Calculations on LiMg2Hf3Ir6 (Immm) with GGA-PBEsol yield a Debye temperature Θ_D from the average sound velocity of 319.9 K.
With r2SCAN meta-GGA, we obtain for TiIrSi (Pnma) a Debye temperature Θ_D from the average sound velocity of 450.9 K.
With GGA-PBEsol, we obtain for Na2LiGaI4 (I4/mmm) a Debye temperature Θ_D from the average sound velocity of 164.0 K.
With GGA-PBEsol, we obtain for LuMoO4F (P-1) a Debye temperature Θ_D from the average sound velocity of 296.3 K.